At the PBEsol level, the neutral Lu vacancy (site 4 of 4) in Ca3 Lu4 O9 in R3 (32-atom cell) shows a net spin moment of the cell of 3 μB and a largest spin moment on one atom of 0.349 μB.
At the AM05 level, Lu at the Mg position in gamma-magnesium orthosilicate (1 in 8) (remark: doubtful: the moment doesn't fit the electron count, so bands are partly filled on this k-mesh) shows a net spin moment of the cell of 0.794 μB and a largest spin moment on one atom of 0.292 μB.
According to BEEF-vdW, Si at the S position in cubic zinc sulfide (1 in 16) has a net spin moment of the cell of 1.997 μB and a largest spin moment on one atom of 0.364 μB.
According to r2SCAN, the neutral Cd vacancy (next to 3 S and 1 Te) in Cd3 Mg3 S1 Te5 in P3m1 (48-atom cell) (remark: doubtful: the moment doesn't fit the electron count, so bands are partly filled on this k-mesh) has a net spin moment of the cell of 1.556 μB and a largest spin moment on one atom of 0.430 μB.
At the PBEsol level, Pt substituting for Sc in zircon-type ScVO4 in I41/amd (1 in 6) shows a net spin moment of the cell of 1 μB and a largest spin moment on one atom of 0.492 μB.
According to TM, neutral interstitial Cs in Cs2 Sb2 Ti1 in Ibam (30-atom cell) has a net spin moment of the cell of 1 μB and a largest spin moment on one atom of 0.492 μB.
According to MS-PBEl, Ba at the Na position in H6 La1 Na1 Os1 in F-43m (1 in 8) (remark: doubtful: the moment doesn't fit the electron count, so bands are partly filled on this k-mesh) has a net spin moment of the cell of 0.778 μB and a largest spin moment on one atom of 0.040 μB.
According to LDA, Ti substituting for Hg in Cu2HgSiSe4 in Pmn21 (1 in 4) has a net spin moment of the cell of 1.925 μB and a largest spin moment on one atom of 1.677 μB.
According to r2SCAN+D3(BJ)-ATM, F at the O position (next to 1 Hf and 2 Ti) in Ge1 Hf1 O8 Ti2 in Immm (1 in 32) (remark: doubtful: the moment doesn't fit the electron count, so bands are partly filled on this k-mesh) has a net spin moment of the cell of 0.817 μB and a largest spin moment on one atom of 0.222 μB.
At the r2SCAN+rVV10 level, Cd at the Au position in rubidium tetrachloroaurate in C2/c (1 in 6) shows a net spin moment of the cell of 1 μB and a largest spin moment on one atom of 0.191 μB.
According to r2SCAN, the neutral Si vacancy in Li4 N6 Si2 Sr3 in C2/m (45-atom cell) (remark: doubtful: the moment doesn't fit the electron count, so bands are partly filled on this k-mesh) has a net spin moment of the cell of 3.696 μB and a largest spin moment on one atom of 0.744 μB.
According to N12, Ga at the Nb position in rhombohedral potassium niobate in R3m (1 in 9) has a net spin moment of the cell of 1.998 μB and a largest spin moment on one atom of 0.101 μB.
At the HSE06 level, the neutral Y vacancy in Al1 Mn1 S4 Y1 in Imma (28-atom cell) (remark: not the ground state) shows a net spin moment of the cell of 17 μB and a largest spin moment on one atom of 4.182 μB.
According to r2SCAN, Rh at the Sr position in tetragonal strontium titanate (1 in 8) has a net spin moment of the cell of 3 μB and a largest spin moment on one atom of 2.282 μB.
At the PBEsol level, a neutral Al-on-Sb antisite in InAlAsSb in P3m1 (36-atom cell) (remark: doubtful) shows a net spin moment of the cell of 0.389 μB and a largest spin moment on one atom of 0.062 μB.
At the PBEsol level, the neutral In vacancy (site 3 of 5) in Ga1 In5 N6 in Cm (36-atom cell) shows a net spin moment of the cell of 2.92 μB and a largest spin moment on one atom of 0.573 μB.
According to OFR2, Cl at the N position in zinc-blende gallium nitride (1 in 16) (remark: doubtful) has a net spin moment of the cell of 0.370 μB and a largest spin moment on one atom of 0.016 μB.
According to PBEsol, Cr substituting for Co in CoPtF6 in P-31c (25% Cr) has a net spin moment of the cell of 11 μB and a largest spin moment on one atom of 2.543 μB.
At the r2SCAN+rVV10 level, Ga at the Pt position (next to 4 Au and 8 Pt) in Au1 Cr1 Pt6 in P4/mmm (1 in 24) (remark: doubtful) shows a net spin moment of the cell of 10.43 μB.
According to PBEsol, S substituting for Br (3-fold site) in KBr2Cl in Cm (1 in 16) has a net spin moment of the cell of 1 μB and a largest spin moment on one atom of 0.416 μB.
According to PBEsol, Ge at the Ga position (site 6 of 7) in As1 Ga7 P6 in R3m (1 in 21) (remark: doubtful: it relaxed to a cell whose proportions differ from the given one's by over 8%) has a net spin moment of the cell of 0.240 μB and a largest spin moment on one atom of 0.035 μB.
At the TASK level, Pb at the Bi position in Al2 Bi1 La1 O6 in R3 (1 in 4) shows a net spin moment of the cell of 0.999 μB and a largest spin moment on one atom of 0.222 μB.
According to MGGAC, In at the Si position in Hf2 O8 Si1 Ti1 in I-4m2 (1 in 4) has a net spin moment of the cell of 1.003 μB and a largest spin moment on one atom of 0.098 μB.
According to r2SCAN, a neutral Mn vacancy in MnAu4Al2 in I4/mmm (28-atom cell) (remark: doubtful) has a net spin moment of the cell of 4.362 μB.
According to PBEsol, Si at the As position in As1 Na3 Se3 in R3c (1 in 4) has a net spin moment of the cell of 0.998 μB and a largest spin moment on one atom of 0.193 μB.
At the r2SCAN level, Bi at the Li position (site 2 of 2) in hexagonal lithium peroxide (1 in 16) (remark: doubtful: the moment doesn't fit the electron count, so bands are partly filled on this k-mesh) shows a net spin moment of the cell of 0.713 μB and a largest spin moment on one atom of 0.407 μB.
At the PBEsol+SOC level, Ni at the Ge position in hexagonal GST-147 (1 in 4) (remark: doubtful: the moment doesn't fit the electron count, so bands are partly filled on this k-mesh) shows a net spin moment of the cell of 1.737 μB, a largest spin moment on one atom of 0.881 μB and a largest orbital moment on one atom, in size of 0.056 μB.
At the r2SCAN level, the neutral Al vacancy in Al2 Sr1 Te4 in Cccm (28-atom cell) (remark: doubtful) shows a net spin moment of the cell of 0.111 μB and a largest spin moment on one atom of 0.033 μB.
At the PBEsol level, Zn at the B position in silver tetracyanoborate in P-43m (1 in 4) shows a net spin moment of the cell of 1 μB and a largest spin moment on one atom of 0.137 μB.
According to HSE06, Al substituting for Cd (next to 3 S and 1 Se) in Mg3Cd3S2Se4 in P3m1 (1 in 12) (remark: doubtful) has a net spin moment of the cell of 0.000 μB and a largest spin moment on one atom of 0.000 μB.
According to HISS, vanadium at the Cd position in Cd2 Hg1 Te3 in C2 (5.56% V) has a net spin moment of the cell of 3 μB and a largest spin moment on one atom of 2.818 μB.
According to GAM, Ti at the Al position (site 4 of 5) in Al5 In3 P8 in R3m (1 in 20) has a net spin moment of the cell of 1 μB and a largest spin moment on one atom of 0.867 μB.